Simulation summary

| formula | space group | method | result |
|---|---|---|---|
| gamma-titanium monohydride | P4_2/mmc, no. 131 | r2SCAN | Ti 3d partial density of states at the Fermi level per eV per Ti atom 0.82; H 1s partial density of states at the Fermi level per eV per H atom 0.004 |
| Na2MgHfO4 | P2/m, no. 10 | r2SCAN | Bader volume averaged over Na sites 7.8 Å3; Bader volume averaged over Mg sites 4.8 Å3; Bader volume averaged over Hf sites 9.9 Å3; Bader volume averaged over O sites 15.4 Å3 |